Crystal; Case; Functional; Remark; Relaxation volume in charge state +1 with the Fermi level at the valence band maximum [Å3]; Relaxation volume (charge state +1, electron reservoir at the CBM) [Å3]
4H-SiC; vacancy–bismuth defect pair (V_{Si}–Bi_{Si}), in the lowest-energy configuration along its migration path; r2SCAN; "a rival form or path lies close; not checked against measurements"; 2.0; 2.4